When AlGa (space group P4/mmm) (at 4 GPa) is calculated with DFT (PBEsol) (remark: doubtful), the mean density of states in a window of roughly ±0.2 eV centred on E_F is 0.373 states/eV per atom. We ran PW91 on Ni3RuSi8 (space group No. 123) and found that its mean density of states in a window of roughly ±0.4 eV centred on E_F is 0.254 states/eV per atom. We ran DFT (PBEsol) on CoNi7Ge4Si4 (space group Pm) (+2% biaxial strain in the (010) plane, other dimensions held) and found that its mean density of states in a window of roughly ±0.4 eV centred on E_F is 0.319 states/eV per atom, its total energy per atom referenced to zero strain is 10.09 meV per atom and its mean in-plane stress σ_∥ (positive = tensile) is 6.257 GPa. We ran DFT (PBE) on Ru2Si3WZr3 (space group No. 38) ((100) plane strained biaxially by +1%) and found that its volume is 16.5 Å^3/atom. We ran SCAN on 2H-Se2W (space group No. 194) and found that its theoretical bandgap energy is 1.14 eV. In the lab, Se2W (P63/mmc) shows a band gap of 1.2 eV (indirect). We ran PET-OMat-S (machine-learned potential) on Ba2FeO6V (space group No. 25) (remark: without LO-TO splitting) and found that its highest phonon wavenumber at q = 0 (without LO–TO splitting) is 699 cm⁻¹. We ran DFT (r2SCAN) on In2GaYN4 (space group Pm) (at 6 GPa) and found that its theoretical bandgap energy is 1.15 eV. We ran DFT (PBE) on Mg3O4Zn (space group No. 123) ([001] axis strained uniaxially by -3%) and found that its theoretical smallest valence-to-conduction band gap at the same k-point is 4.106 eV.